Calculated properties

formula	symmetry	case	functional	remark	result	observed
Sr₂LaPaS₆	R3	-	r2SCAN with spin–orbit coupling	-	energy separation of the spin-split valence bands 24 meV; conduction-band spin splitting 30 meV; conduction-band spin-splitting coefficient α 0.14 eV Å	-
NbRuRhIr	Pmmm	-	DFT (r2SCAN)	-	shear modulus 174 GPa; Young's modulus 438 GPa; Poisson's coefficient ν 0.26; crystallographic density D_x 13.9 g/cm^3; bulk modulus under hydrostatic loading 301 GPa; elastic anisotropy index Aᵁ 0.53	-
Hf₄Pd₁₅In	P4/mmm	-	DFT (r2SCAN)	-	volume per atom 15.8 Å^3/atom	-
Y₂RuGaC	P4/mmm	-	DFT (r2SCAN)	-	mean imaginary part of the interband dielectric function from 800 to 2500 nm 21	-
Rb2AgCl3	Pnma	-	r2SCAN+rVV10	-	K/G 2.29; speed of longitudinal sound waves 3.04 km s⁻¹; shear wave velocity 1.60 km s⁻¹; average sound speed v_avg 1.78 km s⁻¹; T_Debye 172 K; κ_L,min 0.36 W/m-K	-
EuCo₂(AsO₄)₂	R3̄	-	r2SCAN+U	-	logarithmic derivative of the magnetic moment with respect to volume 0.08; bulk modulus under hydrostatic loading 64.7 GPa	-
Sc₃Zn₄In₂	C2/m	-	DFT (r2SCAN)	-	volume per atom 19.2 Å^3/atom	-
CaIrZnGa	Cmc2₁	-	DFT (r2SCAN)	-	N(E_F) with SOC 0.50 per eV per atom	-
Cs3Gd2Cl9	R-3c	-	r2SCAN+rVV10	-	Gd–Cl nearest-neighbor distance 2.58 Å; Cs–Cl nearest-neighbor distance 3.62 Å	-
iron(II) tungstate	Pbcn	-	r2SCAN+U	-	formation energy -2.00 eV per atom	FeWO4 (monoclinic, P2/c): formation enthalpy -1188 kJ/mol
Ru2SnSi	P4/mmm	-	DFT (r2SCAN)	metallic, and in good metals electrons carry most of the heat	K/G 3.29; speed of longitudinal sound waves 5.57 km s⁻¹; shear wave velocity 2.59 km s⁻¹; average sound speed v_avg 2.92 km s⁻¹; T_Debye 356 K; κ_L,min 1.0 W/m-K	-
Ba₂NpVO₆	C2/m	-	r2SCAN+U	-	formation energy relative to the convex hull 58 meV atom⁻¹; crystallographic density D_x 7.51 g/cm^3	-
CsUSeS	R3m	-	r2SCAN+rVV10	-	absorption cross section per particle volume (C_abs/V) for a small sphere immersed in water, 400 to 700 nm 3.0 μm²/μm³; absorption cross section per particle volume (C_abs/V) for a small sphere immersed in water, 700 to 1350 nm 8.2 μm²/μm³	-
Y8Si3PS4	R-3m	-	DFT (r2SCAN)	-	elastic modulus c11 145 GPa; elastic modulus c12 41.4 GPa; elastic modulus c13 50.4 GPa; elastic modulus c33 136 GPa; elastic modulus c44 67.6 GPa; elastic modulus c14 -14.5 GPa	-
CaTiPt₂	P4/mmm	-	DFT (r2SCAN)	metallic, and in good metals electrons carry most of the heat	K/G 3.09; speed of longitudinal sound waves 3.93 km s⁻¹; shear wave velocity 1.87 km s⁻¹; average sound speed v_avg 2.10 km s⁻¹; T_Debye 237 K; κ_L,min 0.61 W/m-K	-
Ag2CdSnS4	Pmn21	119Sn Mössbauer spectrum	r2SCAN+rVV10	-	chemical isomer shift of tin relative to SnO₂ or CaSnO₃ 1.39 mm/s; QS(Sn) -0.10 mm/s; tin electric field gradient (V_zz) 1.20 ×10²¹ V/m²; Sn-site field-gradient asymmetry parameter 0.28	-
AgAu₇Ga₂	I4/mmm	-	DFT (r2SCAN)	-	N(E_F) with SOC 0.32 per eV per atom	-
Hf2Ag3Au	P4mm	-	DFT (r2SCAN)	-	calculated band gap including spin-orbit coupling 0.00 eV	-
Ca₃PdSb₃	C2/m	-	r2SCAN+rVV10	-	plasma frequency 2.39 eV; RMS Fermi velocity 3.86 ×10⁵ m/s; ρλ 36.7 ×10⁻¹⁶ Ω m²; smallest principal plasma frequency 1.66 eV; Drude plasma energy (maximum over directions) 2.89 eV; resistivity × MFP along the best axis 27.7 ×10⁻¹⁶ Ω m²	-
SrMnP	P4/nmm	-	r2SCAN+rVV10	-	formation energy -0.90 eV per atom	-
ScIr₃	I4/mmm	-	DFT (r2SCAN)	-	D(E_F) 0.63 per eV per atom	-
CdAu2Br8	C2/c	-	r2SCAN+rVV10	-	avg. Bader charge (Cd) 1.08 e; avg. Bader charge (Au) 0.55 e; avg. Bader charge (Br) -0.27 e	-
InSi23	Pm-3n	-	DFT (r2SCAN)	-	In 5s PDOS at E_F (states/eV/In atom) 0.045; In 5p PDOS at E_F (states/eV/In atom) 0.89; Si 3p PDOS at E_F (states/eV/Si atom) 0.13	-
MgMnO₄	C222₁	-	r2SCAN+U	-	absolute value of the nuclear quadrupole coupling constant of manganese 45.4 MHz; maximum manganese nuclear quadrupole resonance (NQR) frequency 12.3 MHz	-
Pd3PtGe2	Ibam	-	DFT (r2SCAN)	-	average atomic basin volume of palladium from Bader analysis 16.8 Å^3; average atomic basin volume of platinum from Bader analysis 17.3 Å^3; average atomic basin volume of germanium from Bader analysis 13.3 Å^3	-
PdCuAu	I4mm	-	DFT (r2SCAN)	-	unscreened plasma energy of the conduction electrons 6.68 eV; smallest eigenvalue of the unscreened plasma frequency tensor 6.63 eV; −ε_1/ε_2 at 633 nm 0.58; solar absorptivity of the opaque material 32 %; daylight transmittance of a 10 nm film 29 %; width of the photon-energy range with hyperbolic dispersion 0.00 eV	-
HfTiZnAl	P4mm	-	DFT (r2SCAN)	-	real part of the dielectric constant at a wavelength of 633 nm -0.07; ε″(633 nm) 19	-
PdSn₄As₂	C2/m	-	r2SCAN+rVV10	-	Pd 4d electron count per atom (filled states) 9.3; Pd 4d-band center vs. E_F (occupied states) -3.68 eV; Sn 5s electron count per atom (filled states) 1.5; Sn 5s-band center vs. E_F (occupied states) -7.07 eV; Sn 5p electron count per atom (filled states) 2.3; Sn 5p-band center vs. E_F (occupied states) -3.50 eV	-
Nb₂Ni₂Au	P4/mbm	-	DFT (r2SCAN)	-	average atomic basin volume of niobium from Bader analysis 13.4 Å^3; average atomic basin volume of nickel from Bader analysis 13.3 Å^3; average atomic basin volume of gold from Bader analysis 20.4 Å^3	-
HfFe₆Si₆	P6/mmm	-	DFT (r2SCAN)	-	shear modulus 117 GPa; Young's modulus 286 GPa; Poisson's coefficient ν 0.22; crystallographic density D_x 6.97 g/cm^3; bulk modulus under hydrostatic loading 167 GPa; elastic anisotropy index Aᵁ 0.15	-
CrV₂Se₄S₂	P3m1	-	r2SCAN+rVV10	-	Cr–S nearest-neighbor distance 2.38 Å; V–Se nearest-neighbor distance 2.48 Å	-
Mg₂MnAl₃S₈	R3̄m	-	DFT (r2SCAN)	-	Al–S nearest-neighbor distance 2.42 Å; Mg–S nearest-neighbor distance 2.42 Å; Mn–S nearest-neighbor distance 2.47 Å	-